DFT results

According to r²SCAN+rVV10 on r²SCAN geometries, cleavage through a sheet of O on Si sites in the (001) plane of MoSi2 (I4/mmm) (C11b structure, 2.44 O per nm² or 1 per 4 primitive cells of the plane, neutral cell, cut between atomic planes 1.33 Å apart, with Si outermost on both sides) (remark: not checked against measurements) has a change in work of separation per O solute atom vs. the undoped crystal, without surface relaxation of -2.25 eV, a σ_max of the rigid traction–separation curve (estimated at the r²SCAN peak position) of 31.0 GPa and a relative change in peak traction compared with the pure crystal, estimated at the r2SCAN peak opening of -14.7 %. According to r2SCAN, (100) cleavage through a layer of substitutional O on N sites in titanium nitride (TiN) (Fm-3m, cubic) (O at 2.79 atoms per nm² = 1 per 4 primitive cells of the plane, no net charge, fracture between atomic planes spaced 2.12 Å, Ti+N-terminated on both sides) (remark: not checked against measurements) has a change in work of separation per O solute atom vs. the undoped crystal, without surface relaxation of -0.30 eV, an ideal cleavage strength (rigid separation) of 30.9 GPa and a change in peak cohesive stress (σ_max − σ_max,pure)/σ_max,pure of -3.5 %.